First-principles data

compound & symmetry & case & method & theoretical minimum direct energy gap [eV] & measured \\
\hline
Mg$_3$SSe$_2$ & P3m1, #156 & - & DFT (r2SCAN) & 3.380 & - \\
ordered AlTe$_{0.5}$Se$_{0.5}$ & - & 2D slab & WC & 1.839 & - \\
SrPbTiSnO$_6$ & Pmm2, #25 & - & HSE03 & 3.948 & - \\
cesium mercury fluoride (Cs$_2$HgF$_4$) & I4/mmm, #139 & pressurized to 2 GPa & DFT (r2SCAN) & 3.956 & - \\
ordered Mg$_{0.25}$Hg$_{0.25}$Zn$_{0.5}$S & P3m1, #156 & (0001) in-plane biaxial strain of +2.4%, no out-of-plane cell relaxation & HSE06@PBE & 1.790 & - \\
ordered Cd$_{0.5}$Hg$_{0.5}$S$_{0.5}$Se$_{0.5}$ & P3m1, #156 & - & hybrid DFT (HSE06) & 0.387 & - \\
Ruddlesden–Popper LiLaTiO$_4$ & - & - & hybrid DFT (HSE06) & 4.026 & - \\
t-HfO$_2$ & - & - & B3LYP & 6.649 & HfO2 (phase not stated): smallest direct gap = 5.9 eV \\